Calculated properties

* triclinic Ga2Zn3CdAg2S8 (space group P1), at a pressure of 2 GPa: LDA electron effective mass m* 0.15 mₑ
* tetragonal PtCoTi6 (space group I4/mmm), (001) in-plane biaxial strain of +2%, no out-of-plane cell relaxation: HSE06 (remark: doubtful: the average over energy may be far from the value at the Fermi level itself, and can even change the other way) near-Fermi-level density of states (DOS, window half-width ≈ 0.2 eV) 0.868 states/eV per atom
* monoclinic GeTe3 (space group P2_1/m): LDA near-Fermi-level density of states (DOS, window half-width ≈ 0.2 eV) 0.561 states/eV per atom
* tetragonal FeSbO4 (space group I4_1md), AFM, alternating (001) planes: mBEEF theoretical VBM–CBM gap 1.20 eV
* Ca3PdGa3Ge2 (space group P-62m), +2% biaxial strain in the (0001) plane: PET-OMAD-S (machine-learned potential) strain energy per atom 5.351 meV per atom, average in-plane stress (tensile positive) 1.996 GPa
* triclinic C6H22Br4N2Sn (space group P-1), using the C6H22Cl4N2Sn cell parameters: HSE06+D3(BJ) theoretical VBM–CBM gap 5.21 eV
* tetragonal Pt2SrAs (space group I-42d): r2SCAN+SOC near-Fermi-level density of states (DOS, window half-width ≈ 0.2 eV) 0.319 states/eV per atom
* monoclinic NiCoRu2Sr4Si4 (space group C2): r2SCAN+rVV10 theoretical VBM–CBM gap 0.00 eV
* orthorhombic WSi2C3 (space group Cmc2_1): PBEsol formation enthalpy 0.19 eV/atom
* tetrataenite (NiFe): SevenNet-0 (machine-learned potential) frequency of the lowest Γ-point optical mode (negative values denote imaginary frequencies) 172.8 1/cm
* tetragonal Al5Ni4Ta (space group P4/mmm), (001) in-plane biaxial strain of +0.5%: rMS-RPBEl atomic volume 12.9 Å³ per atom
* trigonal MoTaSnS6 (space group P3m1): rev-vdW-DF2 near-Fermi-level density of states (DOS, window half-width ≈ 0.2 eV) 0.345 states/eV per atom